Computed values

TiIrPtGa (space group I4̄m2)
functional: r2SCAN
spectral position of the reflectivity minimum: 700 nm
reflectance R(λ_dip): 49 %

Pd5CuBi2 (space group Pmma)
functional: r2SCAN
CIELAB lightness L*: 80
color coordinate a*: 0.00
color parameter b*: 3
metric chroma C*ab: 3

BaPdAuGe₂ (space group P4/nmm)
functional: r2SCAN
partial DOS of Ba 5d states at EF per eV and Ba atom: 0.53
partial DOS of Pd 4d states at EF per eV and Pd atom: 0.28
partial DOS of Au 5d states at EF per eV and Au atom: 0.16
partial DOS of Ge 4s states at EF per eV and Ge atom: 0.054
partial DOS of Ge 4p states at EF per eV and Ge atom: 0.64

C15 Laves phase BaRh₂
functional: r2SCAN
second-order elastic constant C11: 144 GPa
second-order elastic constant C12: 85.9 GPa
second-order elastic constant C44: 32.6 GPa

TaO(AsO4) (space group Pnma)
functional: HSE06
calculated bandgap energy: 4.76 eV

Mn₄AuGeN₂ (space group P6̄m2)
functional: r2SCAN
volume: 12.6 Å^3/atom

DyNiGe (space group Pnma)
functional: r2SCAN
4p orbital population per Ge atom (occupied states): 3.2
mean energy of the filled germanium 4p states measured from the Fermi level: -2.81 eV

Ta4MnRu3 (space group Pmmm)
functional: r2SCAN
density ρ: 14.6 g/cm³